Simulation summary

| Compound | Symmetry | Case | Method | Remark | Result |
|---|---|---|---|---|---|
| MoAlB MAB phase | - | at 10 GPa | rev-vdW-DF2 | - | density of states N(E) averaged over approximately E_F ± 0.2 eV 0.225 states/eV per atom |
| VRe7GeSi13 | Cm | - | DFT-PBE | - | formation enthalpy -0.34 eV/atom |
| beta-silicon nitride | - | -1% uniaxial strain along [0001] | DFT-PBEsol | - | strain energy per atom 1.686 meV/atom; uniaxial stress (+ tensile, − compressive) -5.038 GPa |
| KEuPd5Cu5 | Cmm2 | - | RPBE+U | - | total magnetic moment per atom 0.58 Bohr magnetons per atom |
| MoTa₃O₈ | Cm | at 6 GPa | DFT (LDA) | - | atomic volume 12.5 A^3/atom |
| HfSnS4 | P2/m | - | r2SCAN+rVV10 | - | formation enthalpy -1.18 eV/atom |
| FeCoB | Fmmm | +1.6% biaxial strain in the (100) plane, other dimensions held | DFT-PBEsol | doubtful | strain energy per atom 8.675 meV/atom |
| NaFe₃F₁₀ | I-42m | - | DFT (r2SCAN) | - | total magnetic moment per atom 0.00 Bohr magnetons per atom |